First-principles data

## Al₃Ba₃SiGe₂ (R32), +4.5% biaxial strain in the (0001) plane, other dimensions held
SCAN results
mean density of states in a window of roughly ±0.2 eV centred on E_F: 0.542 states/eV per atom

## ordered InP₀.₅As₀.₅ (R3m)
DFT (PBEsol) results
volume per atom: 26.8 Å3/atom